First-principles data

Calculations on monoclinic In<sub>2</sub>SSe<sub>2</sub> [#9] with PET-OMat-S (machine-learned potential) (remark: without LO-TO splitting) yield a highest Γ-point phonon frequency of 327 cm⁻¹.